According to DD-RSH-CAM, Ru_{Fe} in FePS in P2_1/c (sublattice concentration 1/12) has a computed widest DOS gap near the Fermi level E_F of 0.598 eV and a computed HOMO-LUMO gap of 0.598 eV. Experiment gives undoped FePS (arsenopyrite type, P21/c) a band gap of 0.25 eV (ceramic, thermal gap, from resistivity above 500 K, resistivity vs temperature).
At the r2SCAN level, Ag10CuPd7 in P1 (large pair separation) shows a N(E) within ~0.4 eV of E_F of 0.331 states/eV per atom.
At the vdW-DF level, Al2AsGa5N5P in Cm shows a computed E_g of 0.00 eV.
According to PBEsol, V_{Gd}[0] (8-fold site) in BiGd3O7 in Cmcm (44-site supercell) has an avg. 1NN radial relaxation around the defect (+ outward, − inward) of 0.293 angstrom and a maximum host-atom displacement of 0.401 angstrom.